Computed values

Formula	Space group	System	Method	Result
tetragonal ScAlN2	I41/amd, No. 141	-4.5% biaxial strain parallel to (110), zero out-of-plane strain	HSE06	mean NN distance 1.943 angstrom; shortest Sc nearest-neighbour distance 2.095 angstrom; first-shell Sc bond distance (max.) 2.136 angstrom
zinc-blende SiGe	-	+2.4% (111) biaxial strain	WC	E_strained − E_unstrained 14.05 meV per atom; direction-averaged in-plane stress σ_ip (positive for tension) 4.237 GPa
tetragonal HgSnBi2	I-42d, No. 122	-	PET-OMAD-S (machine-learned potential)	average volume per atom 37.6 A^3/atom
tetragonal Pb6CdSe7	I4/mmm, No. 139	-	HSE06	calculated band gap 0.91 eV
tetragonal RuRh4Al5	P4/m, No. 83	-	r2SCAN	resistivity ρ at 300 K 3.1 μΩ-cm
Sr2ZnCdC4N8	Amm2	-	r2SCAN	hole eff. mass (directional harmonic avg.) 1.629 m₀; maximum zone-centre vibrational frequency of the computational cell 2238 cm-1
orthorhombic Nb2PdSi2	Immm, No. 71	[100] axis strained uniaxially by +1.5%	r2SCAN	density of states within about 0.2 eV of the Fermi energy 0.298 states/eV per atom; E_strained − E_unstrained 2.412 meV per atom; uniaxial normal stress (compression negative) 3.443 GPa
Ca3AuN	Pm-3m	-	HSE06	density of states within about 0.2 eV of the Fermi energy 0.439 states/eV per atom